[HSE06 on r2SCAN geometries] amorphous gallium-zinc oxide (1:1 Ga:Zn), O atom (bonded to 1 Ga and 2 Zn; 2.74 Å from the defect) at interstitial H (charge +1; as a hydroxyl; nearest metals Ga at 2.4 Å, Zn at 2.5 Å, Ga at 2.6 Å, Zn at 3.1 Å and Zn at 3.1 Å) (remark: such values missed their lab check; a learned potential made the glass; includes a lasting rearrangement of the glass): quadrupole coupling C_Q of ¹⁷O = 4.74 MHz
[HSE06 on r2SCAN geometries] amorphous gallium-zinc oxide (2:1 Ga:Zn), O atom (bonded to 2 Ga and 2 Zn; 3.80 Å from the defect) at an O vacancy (charge +2; the missing O was bonded to 2 Ga and 1 Zn; nearest metals Zn at 1.9 Å, Ga at 2.5 Å, Ga at 2.8 Å, Ga at 2.8 Å and Ga at 3.2 Å) (remark: such values missed their lab check; a learned potential made the glass): quadrupole coupling C_Q of ¹⁷O = 1.86 MHz
[LAK on r2SCAN geometries] amorphous In-Ga oxide (In:Ga = 1:2), O atom (bonded to 3 Ga; 3.88 Å from the defect) at interstitial H (charge -1; as H on metal; nearest metals Ga at 1.6 Å, Ga at 2.0 Å, Ga at 2.9 Å, Ga at 3.0 Å and In at 3.1 Å) (remark: such values missed their lab check; a learned potential made the glass; usually not the lowest form at this charge): quadrupole coupling C_Q of ¹⁷O = 6.08 MHz
[HSE06 on r2SCAN geometries] amorphous indium-gallium oxide (1:5 In:Ga), O atom (bonded to 1 In and 2 Ga; 2.37 Å from the defect) at interstitial H (charge +1; as a hydroxyl; nearest metals Ga at 2.5 Å, In at 2.6 Å, Ga at 2.6 Å, Ga at 2.7 Å and In at 2.8 Å) (remark: such values missed their lab check; a learned potential made the glass): quadrupole coupling C_Q of ¹⁷O = 4.92 MHz
[DFT (r2SCAN)] amorphous indium gallium zinc oxide with an atomic ratio of In:Ga:Zn = 2:1:3, O atom (bonded to 2 In and 1 Zn; 3.36 Å from the defect) at an O vacancy (charge +2; the missing O was bonded to 2 In and 1 Zn; nearest metals Zn at 2.3 Å, In at 2.3 Å, In at 2.8 Å, In at 3.1 Å and In at 3.2 Å) (remark: such values missed their lab check; a learned potential made the glass): quadrupole coupling C_Q of ¹⁷O = 5.73 MHz, field-gradient asymmetry η = 0.76
[LAK on r2SCAN geometries] amorphous In-Ga-Zn oxide (In:Ga:Zn = 3:2:1), O atom (bonded to 3 In and 1 Ga; to 2 In and 1 Ga without the defect; 3.45 Å from the defect) at interstitial H (charge -1; as a hydroxyl; nearest metals Zn at 2.2 Å, Zn at 2.4 Å, Zn at 2.5 Å, In at 3.0 Å and In at 3.1 Å) (remark: such values missed their lab check; a learned potential made the glass; the structure isn't a minimum in HSE06; it may ionize in a larger cell; metals trap two of the electrons, and in HSE06 such forms are almost never as stable as charge +1): quadrupole coupling C_Q of ¹⁷O = -2.30 MHz
[DFT (r2SCAN)] amorphous indium gallium zinc oxide with an atomic ratio of In:Ga:Zn = 2:3:1, O atom (neighbours Ga at 1.94 Å (which has 4 O), Zn at 2.05 Å (4 O), In at 2.20 Å (6 O), In at 2.22 Å (5 O); 2.48 Å from the defect) at an O vacancy holding one H (charge -1; as H on metal; the missing O was bonded to 1 In and 2 Ga; nearest metals In at 1.8 Å, Ga at 1.8 Å, Ga at 2.4 Å, Zn at 2.8 Å and In at 2.9 Å) (remark: such values missed their lab check; a learned potential made the glass; metals trap two of the electrons, and in HSE06 such forms are almost never as stable as charge +1): quadrupole coupling C_Q of ¹⁷O = 2.52 MHz, field-gradient asymmetry η = 0.27
[HSE06 on r2SCAN geometries] amorphous indium gallium zinc oxide with an atomic ratio of In:Ga:Zn = 1:3:6, O atom (bonded to 2 In and 2 Zn at 2.08 to 2.14 Å), pristine structure from quench run 6 (remark: such values missed their lab check; a learned potential made the glass): quadrupole coupling C_Q of ¹⁷O = 3.58 MHz
[DFT (r2SCAN)] amorphous Ga-Zn oxide (Ga:Zn = 5:1), O atom (bonded to 3 Ga at 1.85 to 1.89 Å) (the 4th highest in coupling of 4 such), defect-free, quenched sample 8 (remark: such values missed their lab check; a learned potential made the glass): quadrupole coupling C_Q of ¹⁷O = 4.17 MHz, field-gradient asymmetry η = 0.10
[DFT (r2SCAN)] amorphous InGaZnO₄, O atom (bonded to 1 In, 1 Ga and 1 Zn; 3.07 Å from the defect) at an O vacancy with one H 2.2 Å away (charge -1; as H on metal; the missing O was bonded to 1 Ga and 2 Zn; the metals nearest to the vacant site are Zn at 1.6 Å, Ga at 1.7 Å, Zn at 1.7 Å, Zn at 2.7 Å and Zn at 3.3 Å) (remark: such values missed their lab check; a learned potential made the glass; it may ionize in a larger cell; metals trap two of the electrons, and in HSE06 such forms are almost never as stable as charge +1): quadrupole coupling C_Q of ¹⁷O = 5.19 MHz, field-gradient asymmetry η = 0.51
[HSE06 on r2SCAN geometries] amorphous indium gallium zinc oxide with an atomic ratio of In:Ga:Zn = 5:1:6, O atom (bonded to 3 In and 1 Ga; 3.58 Å from the defect) at interstitial H (charge +1; as a hydroxyl; nearest metals In at 2.6 Å, Zn at 2.7 Å, In at 2.8 Å, In at 2.8 Å and Ga at 2.9 Å) (remark: such values missed their lab check; a learned potential made the glass): quadrupole coupling C_Q of ¹⁷O = 3.64 MHz
[HSE06 on r2SCAN geometries] amorphous indium-zinc oxide (1:3 In:Zn), O atom (bonded to 2 In and 2 Zn at 1.96 to 2.16 Å), pristine structure from quench run 7 (remark: such values missed their lab check; a learned potential made the glass): quadrupole coupling C_Q of ¹⁷O = 1.93 MHz